First-principles data

DFT-HSE06 gives Cd2HgZn3Te6 (space group P3m1) a formation enthalpy of -0.54 eV atom⁻¹.
r2SCAN+D3(BJ) gives Sn$_4$ZrS$_4$Se$_6$ (space group P3m1) a formation enthalpy of -0.74 eV atom⁻¹.
SevenNet-l3i5 (machine-learned potential) predicts that intermetallic In$_5$Sn (space group C2/m) has a formation enthalpy of 0.01 eV atom⁻¹.
DFT-r2SCAN gives CsSnSb (cesium tin antimonide) (space group R3m) a formation enthalpy of -0.43 eV atom⁻¹.
DFT (LDA) gives copper sesquioxide (space group Fdd2) a formation enthalpy of -0.71 eV atom⁻¹.
DFT-r2SCAN predicts that Al3Ga5Si4O20 (space group P1) has a formation enthalpy of -2.71 eV atom⁻¹.
DFT (LDA) gives Mg2PdNi (space group P4/mmm) a formation enthalpy of -0.43 eV atom⁻¹.
DFT-PBEsol predicts that BaCdAu2Zn (space group F222) (remark: doubtful: it relaxed to a cell whose proportions differ from the given one's by over 8%) has a formation enthalpy of -0.45 eV atom⁻¹.
PET-OMAD-S (machine-learned potential) gives KCdP (potassium cadmium phosphide) (space group P6$_3$/mmc) a formation enthalpy of -0.35 eV atom⁻¹.
DFT-PBEsol gives Rb$_3$AgBr$_2$ (rubidium silver bromide) (space group I4/mmm) a formation enthalpy of -1.12 eV atom⁻¹.
DFT-PBEsol predicts that tetragonal Cs₂AgTlCl₄F₂ (space group I4/mmm) has a formation enthalpy of -1.54 eV atom⁻¹.
SevenNet-l3i5 (machine-learned potential) predicts that ZrOsGe (zirconium osmium germanide) (space group P$\bar{6}$2m) has a formation enthalpy of -0.62 eV atom⁻¹.
DFT-r2SCAN predicts that TiZn$_2$Si (titanium zinc silicide) (space group P4/mmm) has a formation enthalpy of -0.33 eV atom⁻¹.
DFT-r2SCAN predicts that tetragonal BeAg₂SiSe₄ (space group I4̄, No. 82) has a formation enthalpy of -0.48 eV atom⁻¹.
DFT-HSE06 predicts that CdGaSbTe (space group R3m) has a formation enthalpy of -0.38 eV atom⁻¹.
DFT-r2SCAN gives intermetallic NbCu$_2$ (space group I4/mmm) a formation enthalpy of 0.07 eV atom⁻¹.
Experiment gives RuS2 (laurite, Pa-3) a formation enthalpy of -47.7 kcal/mol. WC gives ruthenium(IV) sulfide (space group P4$_2$/mnm) a formation enthalpy of -0.50 eV atom⁻¹.
DFT (LDA) gives Nb$_4$AsP$_3$ (space group Pmm2) (remark: doubtful: it includes the strain energy of another functional's geometry) a formation enthalpy of -1.02 eV atom⁻¹.
DFT-PBEsol predicts that Zr$_4$RhGe (zirconium rhodium germanide) (space group I422) has a formation enthalpy of -0.66 eV atom⁻¹.
SCAN+rVV10 predicts that SrMg$_2$BiSb (strontium magnesium bismuth antimonide) (space group Cmcm) has a formation enthalpy of -0.66 eV atom⁻¹.
MS0 gives Ca$_2$BiBr (calcium bismuth bromide) (space group R$\bar{3}$m) a formation enthalpy of -1.34 eV atom⁻¹.
DFT-PBEsol predicts that KPdS$_6$Br (space group P312) has a formation enthalpy of 0.20 eV atom⁻¹.
vdW-DF-C09 gives CaAg$_2$Se$_2$ (calcium silver selenide) (space group P$\bar{3}$m1) a formation enthalpy of -0.87 eV atom⁻¹.
rev-vdW-DF2 gives NaSrZnBi (space group F-43m) a formation enthalpy of -0.46 eV atom⁻¹.